{"compound": "cubic BaSnS3", "space_group": "No. 221", "system": "at 12 GPa", "method": "LDA", "bulk modulus [GPa]": 122}
{"compound": "triclinic C12H12Br2Cl2CuN2", "space_group": "No. 2", "method": "LDA", "net magnetic moment [μB per atom]": 0.03}